We ran PBEsol on Mo2 N3 Ta1 (R32) (remark: without LO-TO splitting) and found that its maximum zone-center phonon frequency (no LO-TO splitting) is 561 cm-1.
We ran EAM (force field) on Pd1 W4 (Fmmm) (remark: without LO-TO splitting) and found that its maximum zone-center phonon frequency (no LO-TO splitting) is 227 cm-1.
We ran MACE-MPA-0 (machine-learned potential) on Al1 Co1 Cu1 (Imma) (remark: without LO-TO splitting) and found that its maximum zone-center phonon frequency (no LO-TO splitting) is 512 cm-1.
We ran MACE-MPA-0 (machine-learned potential) on Cd1 In2 Sc1 (P4/mmm) (remark: without LO-TO splitting) and found that its maximum zone-center phonon frequency (no LO-TO splitting) is 180 cm-1.
We ran SevenNet-0 (machine-learned potential) on F4 O2 Rb2 Te1 (I4/m) (remark: without LO-TO splitting) and found that its maximum zone-center phonon frequency (no LO-TO splitting) is 789 cm-1.
When Pd12 Re1 (Im3̄) is calculated with GFN1-xTB (tight binding) (remark: without LO-TO splitting), the maximum zone-center phonon frequency (no LO-TO splitting) is 188 cm-1.
When Y5Sc3Bi6As2 (R-3m) is calculated with PET-OMAD-S+D3(BJ) (machine-learned potential) (remark: without LO-TO splitting), the maximum zone-center phonon frequency (no LO-TO splitting) is 241 cm-1.
We ran PBEsol on Ca3Al2O6 (I4/mmm) (remark: without LO-TO splitting) and found that its maximum zone-center phonon frequency (no LO-TO splitting) is 760 cm-1.
We ran rVV10 on C₁₂H₄I₄O₂S₄ (P1̄) (remark: without LO-TO splitting) and found that its maximum zone-center phonon frequency (no LO-TO splitting) is 3143 cm-1.
When bromoform (CHBr₃) (P6₃) (under 4.5 GPa) is calculated with LDA (remark: without LO-TO splitting), the maximum zone-center phonon frequency (no LO-TO splitting) is 3136 cm-1.
We ran PET-OMAD-S (machine-learned potential) on La2CuSn6 (Amm2) (remark: without LO-TO splitting) and found that its maximum zone-center phonon frequency (no LO-TO splitting) is 218 cm-1.
We ran PBEsol on Na1 Sc1 Te2 (R3̄m) (remark: without LO-TO splitting) and found that its maximum zone-center phonon frequency (no LO-TO splitting) is 244 cm-1.